First-principles data

gaseous MnF (name: manganese monofluoride) was studied in G0W0@ωB97X-D3(BJ)//ωB97X-D3(BJ) (remark: not checked against measurements), where its IE of occupied level 1, numbered from the top with degenerate levels merged equals 8.1 eV, its IE of occupied level 2, numbered from the top with degenerate levels merged equals 12.1 eV, its IE of occupied level 3, numbered from the top with degenerate levels merged equals 12.3 eV, its IE of occupied level 4, numbered from the top with degenerate levels merged equals 13.0 eV, its IE of occupied level 5, numbered from the top with degenerate levels merged equals 13.8 eV and its IE of occupied level 6, numbered from the top with degenerate levels merged equals 14.1 eV.